Formula & Space group & Theory & Remark & Highest-frequency Γ mode without LO–TO splitting [cm⁻¹] \\
\hline
Ti$_2$Pt$_2$NiCuAl$_2$ & #115 & PET-OMat-S (machine-learned potential) & without LO-TO splitting & 316 \\